DFT results

- otherwise H-covered GaN(0001), reaction C2H5* → C2H5(g) (desorption of a radical) at a surface Ga atom, H on three top atoms in four, a neighbouring Ga bears H, 1.05 nm² cell: r2SCAN+rVV10 length of the Ga-C bond before it breaks 1.98 Å